Simulation summary

gaseous CuCl(OH), name: chloro(hydroxo)copper by G0W0@ωB97X-D3(BJ)//ωB97X-D3(BJ) (remark: not checked against measurements) -> binding energy of occupied level 13 counted down from the HOMO, degenerate levels counted once 13.9 eV, binding energy of occupied level 14 counted down from the HOMO, degenerate levels counted once 14.1 eV, binding energy of occupied level 15 counted down from the HOMO, degenerate levels counted once 14.7 eV, binding energy of occupied level 16 counted down from the HOMO, degenerate levels counted once 15.1 eV, binding energy of occupied level 17 counted down from the HOMO, degenerate levels counted once 15.3 eV, binding energy of occupied level 18 counted down from the HOMO, degenerate levels counted once 17.6 eV
fifth transition state in the aqueous cleavage of the Si-O bond of SiF3-OAl(OH)3⁻ (a cluster model of a silicate of Al) by HF with H3O⁺, 3 further explicit waters, etchant at 1 mol/L, its parts already together, associative path; at this point: Si-O breaks by B3LYP-D4/C-PCM -> Si–O distance to the leaving group 2.934 Å, unsigned wavenumber of the imaginary mode 71 1/cm
ZnTe (zinc telluride), v_{Te}-N_{Te} complex, charge +1, Cs symmetry, local vibrational mode: the 2nd highest of 6 found about its light atoms by r²SCAN (remark: the structure may be metastable in r2SCAN; further local modes may be missing) -> harmonic frequency ω 517 1/cm, harmonic mode frequency ω (64-site supercell, Brillouin zone sampled at one point) 519 1/cm, ν̃_harm (¹⁴N → ¹⁵N at the defect's N) 501 1/cm
SiHF3 adsorbed on Si-terminated HfSi(210) (axes b < c < a) by detailed balance with unit sticking on r2SCAN+rVV10//rev-vdW-DF2 (remark: the same calculation in rev-vdW-DF2 missed its lab check on binding energies; some starts fell apart, so it may be short-lived) -> log10(k_d/s⁻¹) for desorption at 200 °C 4.4, log10(k_d/s⁻¹) for desorption at 300 °C 6.5, log10(k_d/s⁻¹) for desorption at 400 °C 8.0
silicon-doped c-BN (F-43m) (Si on 1.56% of N sites, 1.3×10²¹ Si atoms per cm³), periodic dopant array, charge state q = 0, cell fixed to the undoped r2SCAN lattice, local symmetry 3m, no SOC by r²SCAN (remark: not checked against measurements; another form is close in energy, and other methods may prefer it) -> computed mean energy of the second-lowest minority-spin Si p level in the gap (above the valence band edge) 2.65 eV, computed bottom of the second-lowest minority-spin Si p level in the gap (above the valence band edge) 2.51 eV, computed top of the second-lowest minority-spin Si p level in the gap (above the valence band edge) 2.87 eV, filling of the second-lowest minority-spin Si p level in the gap 0.0 %, share on Si of the second-lowest minority-spin Si p level in the gap 27 %
an extra W atom in hydrogenated amorphous silicon carbonitride (SiCN:H) with 39% H, mean over cells' lowest sites by HSE06 on r2SCAN geometries (remark: not checked against measurements; the glass is a bond-switching model; inside a band) -> (2+/3+) defect level above the top of the valence band -0.09 eV
GaEt3 adsorbed on Si(110), with one H on each top Si atom, coverage 0.80 per nm², intact by r2SCAN+rVV10 (remark: not checked against measurements) -> binding energy to the surface (negative if bound) -0.58 eV
C (carbon) (Fd-3m), Sn_{C}-Be_{C} complex, charge 0, atom: Be with 6 C at 1.66 to 1.89 Å and 1 Sn at 2.06 Å, part of the defect by r2SCAN ΔSCF (remark: such values missed their lab check, which had only other elements; one k-point can split like atoms by about 0.3 eV; functionals differ on Be's initial-state shifts) -> initial-state component of the Be 1s XPS chemical shift, referenced to beryllium substituting for carbon in the -2 charge state 7.12 eV, final-state component of the Be 1s CLS (vs. Be_C with q = -2) 0.01 eV
HfO2 (hafnium dioxide), recoiling Hf atom, monoclinic (baddeleyite), β = 99° with a < b < c, 7-coordinated by O, N = 192, T = 0 K, recoil direction d = [-0.6 -0.44 1], 25° from the direction to a bonded neighbour, 0.9 Å miss distance from the O atom 2.0 Å ahead, one trajectory, recoil energy 17.2 eV by r2SCAN molecular dynamics (remark: may be off, as a trajectory didn't conserve energy well) -> excess potential energy over the defect-free crystal at t = 10.55 fs 2.13 eV, excess potential energy over the defect-free crystal at t = 13.35 fs 3.22 eV, excess potential energy over the defect-free crystal at t = 19.43 fs 5.29 eV, excess potential energy over the defect-free crystal at t = 28.18 fs 8.23 eV, excess potential energy over the defect-free crystal at t = 42.31 fs 10.47 eV, excess potential energy over the defect-free crystal at t = 61.06 fs 10.86 eV
clean InP(110) surface, surface In atom (bonded to 3 P, and to O of the adsorbate; 0.5 Å below the adsorbate-free surface's top heavy atom) beside intact adsorbed H2O, surface concentration Γ = 0.68 nm⁻² by r2SCAN on r2SCAN+rVV10 geometries -> Q_Bader of In (ground state) 1.01 e, final-state partial charge on In from Bader analysis, including the charge of the core hole 1.17 e
vacant P site near the interface of pseudomorphic In0.5Ga0.5P on GaAs(001), at a depth of 6.3 Å in the In0.5Ga0.5P from interface 1, with 2 Ga + 2 In as nearest neighbors by HSE06 (remark: one site in one model; this method missed its lab check) -> E_t − E_v (+1/-1), GaAs 0.83 eV, distance below the GaAs CBM of the Fermi level at which charge states +1 and -1 have equal formation energy 0.42 eV, E_t − E_v (+1/-1), In0.5Ga0.5P 1.19 eV, distance below the In0.5Ga0.5P CBM of the Fermi level at which charge states +1 and -1 have equal formation energy 0.57 eV
Os2Al3 (I4/mmm), free-standing 0.71 nm thick (001) film, slab of 5 atomic planes cleaved to leave Al 1.26 Å above the underlying Os plane on each face, conduction along [110] at 300 K by PBEsol + non-self-consistent spin-orbit coupling on rescaled r2SCAN geometries (remark: not checked against measurements) -> width-normalized ballistic conductance at ΔE_F = -0.2 eV 6.69 G₀/nm, width-normalized ballistic conductance at ΔE_F = -0.1 eV 5.44 G₀/nm, width-normalized ballistic conductance at ΔE_F = +0.1 eV 3.69 G₀/nm, width-normalized ballistic conductance at ΔE_F = +0.2 eV 3.43 G₀/nm